Calculated properties

* Sr7Tl6Br2 (Cmmm): r2SCAN+rVV10, from the Fermi surface average Drude plasma frequency 4.08 eV
* NdInS2 (R-3m), no spin: r2SCAN+rVV10 mean atomic volume 27.2 Å3/atom
* Ti3Tc2Si3C (P6_3/mcm): PBEsol, Reuss's bound at 300 K PBEsol Reuss bulk modulus K_R at 300 K 206.8 GPa
* BaCaZr2O6 (P42mc): r2SCAN total magnetic moment per atom 0.00 μ_B/atom